Q: What does GGA-PBEsol give for Fe₂Pt₃Ni₂ [Cm] (under biaxial strain of -3% in the (010) plane)?
A: The lattice parameter a is 8.439 Å, the lattice parameter b is 2.757 Å, the c-axis lattice parameter is 7.552 Å, the density is 15.44 g/cc, the average nearest-neighbor distance is 2.485 Å and the min. Fe–1NN distance is 2.405 Å.

Task: estimate the r2SCAN meta-GGA result for CsCr₅Se₈ [C2/m] (at a pressure of 1 GPa).
Answer: lattice parameter a 18.92 Å, lattice parameter b 3.677 Å, c-axis lattice parameter 9.149 Å, density 5.525 g/cc, average nearest-neighbor distance 2.578 Å and min. Cr–1NN distance 2.475 Å

Task: estimate the r2SCAN meta-GGA result for Al3In3P2N3Sb [Pmm2] (-0.5% biaxial strain in the (100) plane).
Answer: lattice parameter a 3.940 Å, lattice parameter b 10.33 Å, c-axis lattice parameter 5.373 Å, density 4.944 g/cc, average nearest-neighbor distance 2.144 Å and min. Sb–1NN distance 2.566 Å

Q: What does r2SCAN meta-GGA give for Ni₃PdPt₄Pb₄ [I4mm] (under biaxial strain of -1.5% in the (100) plane)?
A: The lattice parameter a is 5.677 Å, the c-axis lattice parameter is 13.14 Å, the density is 14.85 g/cc, the average nearest-neighbor distance is 2.639 Å, the min. Pb–1NN distance is 2.659 Å and the first-shell Pb bond distance (max.) is 3.028 Å.

Task: estimate the r2SCAN meta-GGA result for a 2D form of HfZrTaS₆.
Answer: lattice parameter a 3.556 Å, lattice parameter b 18.55 Å, average nearest-neighbor distance 2.500 Å, distance between the outermost atomic planes 2.969 Å, min. Zr–1NN distance 2.550 Å and first-shell Zr bond distance (max.) 2.580 Å

Q: What does GGA-PBEsol give for In2Ga2P3Sb [Cm]?
A: The lattice parameter a is 13.76 Å, the lattice parameter b is 4.094 Å, the c-axis lattice parameter is 7.144 Å, the density is 4.892 g/cc, the average nearest-neighbor distance is 2.470 Å and the β angle of the conventional unit cell is 99.87 degrees.

Task: estimate the r2SCAN meta-GGA result for Y₅HfN₆ [C2/m].
Answer: lattice parameter a 5.905 Å, lattice parameter b 10.23 Å, c-axis lattice parameter 5.901 Å, density 6.990 g/cc, average nearest-neighbor distance 2.344 Å and β angle of the conventional unit cell 109.5 degrees

Q: What does r2SCAN meta-GGA give for HfTi2Mo2N5 [R3m]?
A: The lattice parameter a is 3.047 Å, the c-axis lattice parameter is 37.80 Å, the density is 8.785 g/cc and the average nearest-neighbor distance is 2.145 Å.